gas-phase reaction WF6 + cyclo[OSiH2OSiH2] → W(OSiH2OSiH2F)F5, second reactant: a molecular model of a siloxane ring of two Si; surface modeled: silica by PW6B95-D3(BJ)//ωB97X-D3(BJ) (remark: not checked against measurements) → enthalpy of activation at 298 K (singlet pathway, from separated reactants) -9.4 kJ mol⁻¹
oxidative addition step Ir(acac)(CO) (g) + H2O (g) → IrH(acac)(OH)(CO) (g), acac: acetylacetonate by ωB97M-V//ωB97X-D3(BJ) (remark: this method missed its lab check on activation energies) → enthalpy of activation at 298 K (singlet pathway, from separated reactants) -46.4 kJ mol⁻¹
the gas-phase reaction HfCl3(NHEt) → HfHCl3 + HN=CHMe by ωB97M(2)//PBE0-D3(BJ) (remark: not checked against measurements; the saddle lies below the separated products) → ΔH^‡(298 K), single step 166.1 kJ mol⁻¹
gas-phase silylation Ir(MeCp)(chd) + SiH4 → Ir(SiH3)(chd) + MeCpH, MeCpH: 1-methylcyclopentadiene, chd: 1,3-cyclohexadiene by PBE0-D3(BJ)//ωB97X-D3(BJ) (remark: not checked against measurements; the saddle lies below the separated products; part of the path wasn't followed, so the barrier may be higher) → enthalpy of activation at 298 K (singlet pathway, from separated reactants) 87.2 kJ mol⁻¹